Calculated properties

Calculations on the Hf-Fe-Zn compound Hf₃Fe₂Zn₃ (P6̄2m) with r2SCAN yield an elastic constant (C11) of 190 GPa, an elastic constant (C12) of 70.9 GPa, an elastic constant (C13) of 96.0 GPa, an elastic constant (C33) of 156 GPa and an elastic constant (C44) of 78.7 GPa.
Calculations on the manganese tantalum sulfide MnTa₄S₈ (P6₃/mmc) with r2SCAN yield an elastic constant (C11) of 215 GPa, an elastic constant (C12) of 59.2 GPa, an elastic constant (C13) of 21.4 GPa, an elastic constant (C33) of 86.3 GPa and an elastic constant (C44) of 33.0 GPa.
With r2SCAN+U, we obtain for Na₂CoGeO₄ (Pc) an elastic constant (C11) of 104 GPa, an elastic constant (C12) of 42.6 GPa, an elastic constant (C13) of 66.4 GPa, an elastic constant (C22) of 109 GPa, an elastic constant (C23) of 80.4 GPa and an elastic constant (C33) of 121 GPa.
With r2SCAN, we obtain for the yttrium zirconium tantalum nitride YZrTaN₃ (P2₁/m) an elastic constant (C11) of 502 GPa, an elastic constant (C12) of 110 GPa, an elastic constant (C13) of 131 GPa, an elastic constant (C22) of 428 GPa, an elastic constant (C23) of 139 GPa and an elastic constant (C33) of 497 GPa.
With r2SCAN, we obtain for the erbium platinum silicide ErPtSi (Pnma) an elastic constant (C44) of 93.9 GPa, an elastic constant (C55) of 76.8 GPa and an elastic constant (C66) of 56.2 GPa.
Calculations on Mg2FeTa2O8 (C2/c) with r2SCAN+U yield an elastic constant (C11) of 226 GPa, an elastic constant (C12) of 102 GPa, an elastic constant (C13) of 98.9 GPa, an elastic constant (C22) of 234 GPa, an elastic constant (C23) of 106 GPa and an elastic constant (C33) of 283 GPa.
With r2SCAN, we obtain for the La-Zn-Ga compound La₃Zn₈Ga₃ (C2/m) an elastic constant (C44) of 56.6 GPa, an elastic constant (C55) of 25.1 GPa, an elastic constant (C66) of 43.6 GPa, an elastic constant (C15) of 2.9 GPa, an elastic constant (C25) of -13.9 GPa and an elastic constant (C35) of 17.8 GPa.
With r2SCAN, we obtain for the zirconium manganese silicide ZrMnSi₂ (Pbam) an elastic constant (C44) of 101 GPa, an elastic constant (C55) of 117 GPa and an elastic constant (C66) of 102 GPa.
Calculations on Hf₂Co₂Pt₂ZnAl (P4̄m2) with r2SCAN yield an elastic constant (C11) of 295 GPa, an elastic constant (C12) of 93.0 GPa, an elastic constant (C13) of 150 GPa, an elastic constant (C33) of 236 GPa, an elastic constant (C44) of 97.0 GPa and an elastic constant (C66) of 41.9 GPa.
Calculations on Ti6BSb2 (P-62m) with r2SCAN yield an elastic constant (C11) of 246 GPa, an elastic constant (C12) of 86.7 GPa, an elastic constant (C13) of 85.3 GPa, an elastic constant (C33) of 187 GPa and an elastic constant (C44) of 91.3 GPa.
With r2SCAN, we obtain for wolframite-type gallium niobate an elastic constant (C46) of 0.4 GPa.
With r2SCAN, we obtain for Zr₄C₃N (Pm3̄m) an elastic constant (C11) of 500 GPa, an elastic constant (C12) of 111 GPa and an elastic constant (C44) of 177 GPa.
Calculations on Na3Cu2SbO6 (C2/m) with r2SCAN yield an elastic constant (C11) of 137 GPa, an elastic constant (C12) of 74.0 GPa, an elastic constant (C13) of 46.4 GPa, an elastic constant (C22) of 298 GPa, an elastic constant (C23) of 51.1 GPa and an elastic constant (C33) of 179 GPa.
Calculations on the calcium lanthanum zinc germanide Ca₂LaZn₂Ge₂ (R3̄m) with r2SCAN+rVV10 yield an elastic constant (C11) of 131 GPa, an elastic constant (C12) of 26.6 GPa, an elastic constant (C13) of 16.0 GPa, an elastic constant (C33) of 62.5 GPa, an elastic constant (C44) of 15.1 GPa and an elastic constant (C14) of 4.5 GPa.
Calculations on SrTiIrO6 (P312) with r2SCAN yield an elastic constant (C11) of 212 GPa, an elastic constant (C12) of 106 GPa, an elastic constant (C13) of 65.3 GPa, an elastic constant (C33) of 111 GPa, an elastic constant (C44) of 41.3 GPa and an elastic constant (C15) of -17.5 GPa.
With r2SCAN, we obtain for NbCoGe (Pnma) an elastic constant (C11) of 312 GPa, an elastic constant (C12) of 128 GPa, an elastic constant (C13) of 113 GPa, an elastic constant (C22) of 280 GPa, an elastic constant (C23) of 148 GPa and an elastic constant (C33) of 338 GPa.
With r2SCAN+U, we obtain for the silver iron vanadium oxide Ag₃FeV₂O₈ (C2/c) an elastic constant (C11) of 159 GPa, an elastic constant (C12) of 86.4 GPa, an elastic constant (C13) of 79.1 GPa, an elastic constant (C22) of 137 GPa, an elastic constant (C23) of 89.5 GPa and an elastic constant (C33) of 121 GPa.
Calculations on Zr2MnZn (P4/mmm) with r2SCAN yield an elastic constant (C11) of 130 GPa, an elastic constant (C12) of 75.8 GPa, an elastic constant (C13) of 78.4 GPa, an elastic constant (C33) of 111 GPa, an elastic constant (C44) of 63.5 GPa and an elastic constant (C66) of 55.1 GPa.
With r2SCAN+rVV10, we obtain for C₉H₉NO₃S (P1̄) an elastic constant (C44) of 11.4 GPa, an elastic constant (C55) of 3.9 GPa, an elastic constant (C66) of 7.5 GPa, an elastic constant (C14) of -1.8 GPa, an elastic constant (C15) of -0.2 GPa and an elastic constant (C16) of 0.6 GPa.
Calculations on the Sc-Pt-Sn compound Sc₂PtSn₂ (C2/m) with r2SCAN yield an elastic constant (C11) of 170 GPa, an elastic constant (C12) of 65.3 GPa, an elastic constant (C13) of 63.8 GPa, an elastic constant (C22) of 137 GPa, an elastic constant (C23) of 91.2 GPa and an elastic constant (C33) of 121 GPa.
With r2SCAN, we obtain for La2MgAu4Zn3 (P-4m2) an elastic constant (C11) of 100 GPa, an elastic constant (C12) of 70.2 GPa, an elastic constant (C13) of 80.0 GPa, an elastic constant (C33) of 107 GPa, an elastic constant (C44) of 27.4 GPa and an elastic constant (C66) of 9.1 GPa.
With r2SCAN, we obtain for BaAuInAl2 (I4mm) an elastic constant (C11) of 113 GPa, an elastic constant (C12) of 19.7 GPa, an elastic constant (C13) of 47.3 GPa, an elastic constant (C33) of 85.7 GPa, an elastic constant (C44) of 41.3 GPa and an elastic constant (C66) of 28.3 GPa.
Calculations on the La-Ir-Cu-In compound La₃Ir₂CuIn₃ (P6̄2m) with r2SCAN yield an elastic constant (C11) of 126 GPa, an elastic constant (C12) of 56.5 GPa, an elastic constant (C13) of 79.8 GPa, an elastic constant (C33) of 129 GPa and an elastic constant (C44) of 43.6 GPa.
With r2SCAN, we obtain for SrZn4Si3 (P4/mmm) an elastic constant (C11) of 118 GPa, an elastic constant (C12) of 50.9 GPa, an elastic constant (C13) of 55.2 GPa, an elastic constant (C33) of 126 GPa, an elastic constant (C44) of 57.7 GPa and an elastic constant (C66) of 35.7 GPa.